Calculated properties

formula; system; theory; remark; energetically favored charge state across the whole bandgap of monolayer (ML) WS₂ [e]
an O vacancy near the interface of amorphous HfO2 on monolayer WS2; 2.1 Å into the amorphous HfO2 from interface 1, at a site bonded to 3 Hf; HISS; "one site in one model; shallow levels aren't counted; a lower structure may be missing"; 2